{"compound": "La5Ag4Cu(110) surface", "space_group": "P4/mmm", "system": "7.8 Å thick film", "method": "HSE06", "calculated VBM–CBM gap [eV]": 0.00}
{"compound": "CsIBr2", "space_group": "R-3m", "method": "r²SCAN+D4+SOC", "calculated VBM–CBM gap [eV]": 2.13}
{"compound": "Ni3CuAl2(110) surface", "space_group": "P4/mmm", "system": "4.1 Å thick film", "method": "HSE06", "calculated VBM–CBM gap [eV]": 0.00}
{"compound": "CsBH4", "system": "(001) film, about 14 Å thick (on the ordered crystal's own axes), with Br for the outermost H", "method": "BLYP", "calculated VBM–CBM gap [eV]": 0.00}